DFT results

With PBEsol, we obtain for Si: silicon with 1 B and 2 P added, and 2 Si removed, in charge state +1, structure 0ffbd4 an energy relative to the initial configuration of -0.05 eV.